## amorphous indium-gallium oxide (1:5 In:Ga), O atom (neighbours Ga at 1.81 Å (which has 4 O), Ga at 1.92 Å (3 O), In at 2.12 Å (5 O); 2.17 Å from the defect) at an O vacancy (charge 0; the missing O was bonded to 4 Ga; nearest metals Ga at 1.3 Å, Ga at 1.6 Å, Ga at 2.3 Å, Ga at 2.3 Å and Ga at 3.4 Å), 1 eV broadening, energy scale calibrated to ZnO's measured peak
r2SCAN with a full core hole results
remark: such values missed their lab check; a learned potential made the glass
oxygen K-edge XAS onset (0.25 Mb cross-section threshold): 531.85 eV
O K-edge absorption centroid position in the 528–548 eV window: 538.35 eV
O K-edge XANES peak energy (peak 1 of 4): 535.1 eV
absorption peak position E_peak at the O K edge (peak 2 of 4): 537.3 eV
energy of the 3rd of 4 absorption maxima at the oxygen K edge: 544.6 eV
X-ray absorption peak energy Ep (O K edge, 4th of 4 peaks): 546.7 eV

## underdense amorphous InGaZnO4 of density 5.24 g/cm³, O atom (of a hydroxyl; neighbours In at 2.20 Å (which has 6 O), In at 2.22 Å (6 O), In at 2.22 Å (6 O); H at 0.982 Å; 0.98 Å from the defect) at interstitial H (charge +1; as a hydroxyl; nearest metals Zn at 2.4 Å, Zn at 2.4 Å, In at 2.7 Å, In at 2.7 Å and In at 2.7 Å), 1 eV broadening, energy scale calibrated to ZnO's measured peak
r2SCAN with half a core hole results
remark: such values missed their lab check; a learned potential made the glass
oxygen K-edge XAS onset (0.25 Mb cross-section threshold): 533.39 eV
O K-edge absorption centroid position in the 528–548 eV window: 540.15 eV
O K-edge XANES peak energy (peak 1 of 2): 535.8 eV
absorption peak position E_peak at the O K edge (peak 2 of 2): 540.5 eV

## amorphous In-Ga-Zn oxide (In:Ga:Zn = 2:3:1), O atom (neighbours Ga at 1.86 Å (which has 4 O), Ga at 1.91 Å (4 O), In at 2.13 Å (5 O)), defect-free, quenched sample 7, rearranged to a lower form, 1 eV broadening, energy scale calibrated to ZnO's measured peak
r2SCAN with a full core hole results
remark: such values missed their lab check; a learned potential made the glass
oxygen K-edge XAS onset (0.25 Mb cross-section threshold): 532.68 eV
O K-edge absorption centroid position in the 528–548 eV window: 538.50 eV
O K-edge XANES peak energy (peak 1 of 4): 534.5 eV
absorption peak position E_peak at the O K edge (peak 2 of 4): 536.1 eV
energy of the 3rd of 4 absorption maxima at the oxygen K edge: 541.9 eV
X-ray absorption peak energy Ep (O K edge, 4th of 4 peaks): 547.0 eV

## amorphous gallium-zinc oxide (1:2 Ga:Zn), O atom (neighbours Ga at 1.88 Å (which has 4 O), Zn at 1.97 Å (4 O), Zn at 2.02 Å (4 O), Zn at 2.42 Å (5 O)), defect-free, quenched sample 7, 1 eV broadening, energy scale calibrated to ZnO's measured peak
r2SCAN with half a core hole results
remark: such values missed their lab check; a learned potential made the glass
oxygen K-edge XAS onset (0.25 Mb cross-section threshold): 531.93 eV
O K-edge absorption centroid position in the 528–548 eV window: 538.73 eV
O K-edge XANES peak energy (peak 1 of 4): 534.3 eV
absorption peak position E_peak at the O K edge (peak 2 of 4): 536.5 eV
energy of the 3rd of 4 absorption maxima at the oxygen K edge: 540.5 eV
X-ray absorption peak energy Ep (O K edge, 4th of 4 peaks): 542.8 eV

## amorphous 3:2:1 indium-gallium-zinc oxide, O atom (neighbours Ga at 1.83 Å (which has 4 O), Zn at 1.86 Å (4 O), In at 2.17 Å (6 O); 2.95 Å from the defect) at an O vacancy (charge 0; the missing O was bonded to 2 In and 1 Zn; nearest metals In at 1.6 Å, In at 2.3 Å, Ga at 2.8 Å, Zn at 2.9 Å and Ga at 3.4 Å), 1 eV broadening, energy scale calibrated to ZnO's measured peak
r2SCAN with a full core hole results
remark: such values missed their lab check; a learned potential made the glass
oxygen K-edge XAS onset (0.25 Mb cross-section threshold): 532.23 eV
O K-edge absorption centroid position in the 528–548 eV window: 538.52 eV
O K-edge XANES peak energy (peak 1 of 4): 534.5 eV
absorption peak position E_peak at the O K edge (peak 2 of 4): 538.2 eV
energy of the 3rd of 4 absorption maxima at the oxygen K edge: 542.5 eV
X-ray absorption peak energy Ep (O K edge, 4th of 4 peaks): 546.1 eV

## amorphous Ga-Zn oxide (Ga:Zn = 2:1), O atom (neighbours Ga at 1.89 Å (which has 4 O), Ga at 1.90 Å (4 O), Ga at 2.00 Å (5 O)), defect-free, quenched sample 7, 1 eV broadening, energy scale calibrated to ZnO's measured peak
r2SCAN with a full core hole results
remark: such values missed their lab check; a learned potential made the glass
oxygen K-edge XAS onset (0.25 Mb cross-section threshold): 532.78 eV
O K-edge absorption centroid position in the 528–548 eV window: 538.51 eV
O K-edge XANES peak energy (peak 1 of 3): 534.1 eV
absorption peak position E_peak at the O K edge (peak 2 of 3): 537.2 eV
energy of the 3rd of 3 absorption maxima at the oxygen K edge: 540.3 eV

## amorphous In-Ga-Zn oxide (In:Ga:Zn = 1:1:2), O atom (neighbours Ga at 1.94 Å (which has 4 O), Zn at 2.00 Å (4 O), Zn at 2.02 Å (3 O), Zn at 2.04 Å (4 O); 2.5 Å from the defect) at an O vacancy (charge 0; the missing O was bonded to 2 In and 2 Zn; nearest metals Zn at 1.6 Å, In at 1.9 Å, In at 2.4 Å, Zn at 2.6 Å and Ga at 3.3 Å), 1 eV broadening, energy scale calibrated to ZnO's measured peak
r2SCAN with half a core hole results
remark: such values missed their lab check; a learned potential made the glass
oxygen K-edge XAS onset (0.25 Mb cross-section threshold): 532.27 eV
O K-edge absorption centroid position in the 528–548 eV window: 538.78 eV
O K-edge XANES peak energy (peak 1 of 3): 534.8 eV
absorption peak position E_peak at the O K edge (peak 2 of 3): 538.0 eV
energy of the 3rd of 3 absorption maxima at the oxygen K edge: 544.6 eV

## amorphous In-Ga oxide (In:Ga = 1:2), O atom (neighbours Ga at 1.83 Å (which has 4 O), Ga at 2.04 Å (5 O), Ga at 2.06 Å (5 O), Ga at 2.10 Å (5 O)), defect-free, quenched sample 8, 1 eV broadening, energy scale calibrated to ZnO's measured peak
r2SCAN with half a core hole results
remark: such values missed their lab check; a learned potential made the glass
oxygen K-edge XAS onset (0.25 Mb cross-section threshold): 533.04 eV
O K-edge absorption centroid position in the 528–548 eV window: 539.48 eV
O K-edge XANES peak energy (peak 1 of 2): 535.9 eV
absorption peak position E_peak at the O K edge (peak 2 of 2): 539.2 eV

## amorphous indium-zinc oxide (1:5 In:Zn), O atom (neighbours Zn at 1.98 Å (which has 4 O), Zn at 2.05 Å (4 O), Zn at 2.05 Å (4 O), In at 2.22 Å (5 O); 2.46 Å from the defect) at an O vacancy (charge +2; the missing O was bonded to 1 In and 3 Zn; nearest metals Zn at 2.2 Å, In at 2.3 Å, Zn at 2.3 Å, Zn at 2.5 Å and Zn at 3.3 Å), 1 eV broadening, energy scale calibrated to ZnO's measured peak
r2SCAN with a full core hole results
remark: such values missed their lab check; a learned potential made the glass
oxygen K-edge XAS onset (0.25 Mb cross-section threshold): 531.84 eV
O K-edge absorption centroid position in the 528–548 eV window: 538.19 eV
E_peak of the O K-edge absorption (single peak): 535.3 eV

## amorphous 2:1:3 indium-gallium-zinc oxide, O atom (neighbours Ga at 1.86 Å (which has 4 O), Zn at 1.99 Å (4 O), Zn at 2.09 Å (4 O), In at 2.18 Å (6 O)), defect-free, quenched sample 7, 1 eV broadening, energy scale calibrated to ZnO's measured peak
r2SCAN with half a core hole results
remark: such values missed their lab check; a learned potential made the glass
oxygen K-edge XAS onset (0.25 Mb cross-section threshold): 532.68 eV
O K-edge absorption centroid position in the 528–548 eV window: 538.58 eV
O K-edge XANES peak energy (peak 1 of 2): 536.0 eV
absorption peak position E_peak at the O K edge (peak 2 of 2): 537.8 eV

## amorphous 3:1:1 indium-gallium-zinc oxide, O atom (neighbours In at 2.14 Å (which has 5 O), In at 2.32 Å (6 O), In at 2.34 Å (6 O), In at 2.41 Å (6 O)), defect-free, quenched sample 6, 1 eV broadening, energy scale calibrated to ZnO's measured peak
LAK with a full core hole on r2SCAN geometries results
remark: such values missed their lab check; a learned potential made the glass
oxygen K-edge XAS onset (0.25 Mb cross-section threshold): 530.78 eV
O K-edge absorption centroid position in the 528–548 eV window: 537.83 eV
O K-edge XANES peak energy (peak 1 of 2): 533.5 eV
absorption peak position E_peak at the O K edge (peak 2 of 2): 538.6 eV

## amorphous 1:2:1 indium-gallium-zinc oxide, hydroxyl's O at interstitial H (charge +1)
LAK with a full core hole on r2SCAN geometries results
remark: such values missed their lab check; a learned potential made the glass; some sites include a lasting rearrangement of the glass
average O K-edge NEXAFS onset energy (3 sites each bonded to 2 In and 1 Zn, 0.25 Mb cross-section criterion, 1 eV broadening, aligned using the experimental ZnO peak): 533.52 eV
average O K-edge NEXAFS onset energy (5 sites each bonded to 1 In and 1 Ga, 0.25 Mb cross-section criterion, 1 eV broadening, aligned using the experimental ZnO peak): 533.76 eV
⟨E_onset⟩ of the O K edge (mean of 3 sites coordinated to 1 In + 1 Ga + 1 Zn, σ_abs = 0.25 Mb, broadening 1 eV, aligned to exp. ZnO peak): 533.97 eV
O K-edge XAS centroid (528–548 eV, 1 eV broadening, calibrated to the measured ZnO peak, averaged over 32 sites): 539.44 eV
min E_centroid across 32 sites for O K-edge XAS (528–548 eV, 1 eV broadening, calibrated on the measured ZnO peak): 538.95 eV
centre of gravity of the oxygen K-edge X-ray absorption from 528 to 548 eV, with 1 eV broadening and the energy scale set by the measured ZnO peak, largest of 32 site values: 540.03 eV

## amorphous indium-zinc oxide (2:1 In:Zn), O atom (neighbours In at 2.08 Å (which has 5 O), In at 2.18 Å (5 O), In at 2.24 Å (6 O), In at 2.53 Å (6 O); 1.98 Å from the defect) at an O vacancy (charge +2; the missing O was bonded to 3 In; nearest metals In at 2.0 Å, In at 2.0 Å, In at 2.2 Å, In at 3.4 Å and In at 3.4 Å), 1 eV broadening, energy scale calibrated to ZnO's measured peak
r2SCAN with half a core hole results
remark: such values missed their lab check; a learned potential made the glass
oxygen K-edge XAS onset (0.25 Mb cross-section threshold): 531.06 eV
O K-edge absorption centroid position in the 528–548 eV window: 538.00 eV
O K-edge XANES peak energy (peak 1 of 4): 533.0 eV
absorption peak position E_peak at the O K edge (peak 2 of 4): 536.4 eV
energy of the 3rd of 4 absorption maxima at the oxygen K edge: 540.4 eV
X-ray absorption peak energy Ep (O K edge, 4th of 4 peaks): 545.4 eV

## amorphous 2:1:1 indium-gallium-zinc oxide, mean spectrum of 8 random O atoms, defect-free, quenched sample 6, 1 eV broadening, energy scale calibrated to ZnO's measured peak
r2SCAN with half a core hole results
remark: such values missed their lab check; a learned potential made the glass
oxygen K-edge XAS onset (0.25 Mb cross-section threshold): 531.77 eV
O K-edge absorption centroid position in the 528–548 eV window: 538.72 eV
O K-edge XANES peak energy (peak 1 of 2): 534.6 eV
absorption peak position E_peak at the O K edge (peak 2 of 2): 538.5 eV

## amorphous gallium-zinc oxide (5:1 Ga:Zn), O atom (neighbours Ga at 1.80 Å (which has 4 O), Ga at 1.87 Å (5 O), Ga at 2.12 Å (6 O)), defect-free, quenched sample 7, 1 eV broadening, energy scale calibrated to ZnO's measured peak
r2SCAN with a full core hole results
remark: such values missed their lab check; a learned potential made the glass
oxygen K-edge XAS onset (0.25 Mb cross-section threshold): 532.50 eV
O K-edge absorption centroid position in the 528–548 eV window: 538.87 eV
O K-edge XANES peak energy (peak 1 of 3): 535.1 eV
absorption peak position E_peak at the O K edge (peak 2 of 3): 540.6 eV
energy of the 3rd of 3 absorption maxima at the oxygen K edge: 544.9 eV

## amorphous indium-zinc oxide (5:1 In:Zn), O atom (neighbours In at 2.05 Å (which has 5 O), In at 2.06 Å (5 O), In at 2.14 Å (5 O)), defect-free, quenched sample 2, 1 eV broadening, energy scale calibrated to ZnO's measured peak
r2SCAN with half a core hole results
remark: such values missed their lab check; a learned potential made the glass
oxygen K-edge XAS onset (0.25 Mb cross-section threshold): 531.19 eV
O K-edge absorption centroid position in the 528–548 eV window: 538.50 eV
O K-edge XANES peak energy (peak 1 of 5): 533.6 eV
absorption peak position E_peak at the O K edge (peak 2 of 5): 536.1 eV
energy of the 3rd of 5 absorption maxima at the oxygen K edge: 538.9 eV
X-ray absorption peak energy Ep (O K edge, 4th of 5 peaks): 541.1 eV

## amorphous 10:1:1 indium-gallium-zinc oxide, O atom (of a hydroxyl; neighbours In at 2.14 Å (which has 5 O), In at 2.17 Å (6 O); H at 0.966 Å; 0.97 Å from the defect) at interstitial H (charge +1; as a hydroxyl; nearest metals In at 2.8 Å, Zn at 2.8 Å, In at 2.9 Å, Ga at 3.4 Å and In at 3.7 Å), 1 eV broadening, energy scale calibrated to ZnO's measured peak
r2SCAN with a full core hole results
remark: such values missed their lab check; a learned potential made the glass; includes a lasting rearrangement of the glass
oxygen K-edge XAS onset (0.25 Mb cross-section threshold): 533.09 eV
O K-edge absorption centroid position in the 528–548 eV window: 539.08 eV
O K-edge XANES peak energy (peak 1 of 4): 534.7 eV
absorption peak position E_peak at the O K edge (peak 2 of 4): 536.8 eV
energy of the 3rd of 4 absorption maxima at the oxygen K edge: 538.9 eV
X-ray absorption peak energy Ep (O K edge, 4th of 4 peaks): 544.0 eV

## amorphous 2:1:2 indium-gallium-zinc oxide, O atom (of a hydroxyl; neighbours Ga at 1.98 Å (which has 4 O), In at 2.24 Å (5 O), In at 2.31 Å (6 O); H at 1.031 Å; 1.03 Å from the defect) at interstitial H (charge +1; as a hydroxyl; nearest metals In at 2.6 Å, In at 2.7 Å, Ga at 2.7 Å, In at 2.8 Å and In at 3.0 Å), 1 eV broadening, energy scale calibrated to ZnO's measured peak
r2SCAN with half a core hole results
remark: such values missed their lab check; a learned potential made the glass
oxygen K-edge XAS onset (0.25 Mb cross-section threshold): 532.83 eV
O K-edge absorption centroid position in the 528–548 eV window: 540.44 eV
O K-edge XANES peak energy (peak 1 of 4): 534.5 eV
absorption peak position E_peak at the O K edge (peak 2 of 4): 537.9 eV
energy of the 3rd of 4 absorption maxima at the oxygen K edge: 540.8 eV
X-ray absorption peak energy Ep (O K edge, 4th of 4 peaks): 542.8 eV

## amorphous 1:4:1 indium-gallium-zinc oxide, O atom (neighbours Ga at 1.84 Å (which has 4 O), Ga at 1.85 Å (4 O), Ga at 1.87 Å (4 O)), defect-free, quenched sample 3, 1 eV broadening, energy scale calibrated to ZnO's measured peak
r2SCAN with half a core hole results
remark: such values missed their lab check; a learned potential made the glass
oxygen K-edge XAS onset (0.25 Mb cross-section threshold): 533.75 eV
O K-edge absorption centroid position in the 528–548 eV window: 539.67 eV
O K-edge XANES peak energy (peak 1 of 3): 536.7 eV
absorption peak position E_peak at the O K edge (peak 2 of 3): 538.9 eV
energy of the 3rd of 3 absorption maxima at the oxygen K edge: 547.1 eV

## amorphous Ga2O3, O atom (neighbours Ga at 1.83 Å (which has 4 O), Ga at 2.01 Å (5 O), Ga at 2.10 Å (5 O); 2.22 Å from the defect) at an O vacancy (charge +2; the missing O was bonded to 3 Ga; nearest metals Ga at 1.8 Å, Ga at 2.5 Å, Ga at 2.5 Å, Ga at 2.5 Å and Ga at 3.1 Å), 1 eV broadening, energy scale calibrated to ZnO's measured peak
LAK with a full core hole on r2SCAN geometries results
remark: such values missed their lab check; a learned potential made the glass; includes a lasting rearrangement of the glass
oxygen K-edge XAS onset (0.25 Mb cross-section threshold): 532.06 eV
O K-edge absorption centroid position in the 528–548 eV window: 538.31 eV
O K-edge XANES peak energy (peak 1 of 4): 534.0 eV
absorption peak position E_peak at the O K edge (peak 2 of 4): 538.1 eV
energy of the 3rd of 4 absorption maxima at the oxygen K edge: 540.4 eV
X-ray absorption peak energy Ep (O K edge, 4th of 4 peaks): 543.8 eV

## amorphous indium-gallium oxide (2:1 In:Ga), O atom (neighbours In at 2.08 Å (which has 5 O), In at 2.10 Å (6 O), In at 2.24 Å (6 O); 2.49 Å from the defect) at an O vacancy (charge 0; the missing O was bonded to 4 In; nearest metals In at 1.9 Å, In at 2.1 Å, In at 2.2 Å, In at 2.6 Å and In at 3.6 Å), 1 eV broadening, energy scale calibrated to ZnO's measured peak
r2SCAN with half a core hole results
remark: such values missed their lab check; a learned potential made the glass; it may ionize in a larger cell
oxygen K-edge XAS onset (0.25 Mb cross-section threshold): 531.04 eV
O K-edge absorption centroid position in the 528–548 eV window: 538.20 eV
O K-edge XANES peak energy (peak 1 of 3): 532.9 eV
absorption peak position E_peak at the O K edge (peak 2 of 3): 535.2 eV
energy of the 3rd of 3 absorption maxima at the oxygen K edge: 539.1 eV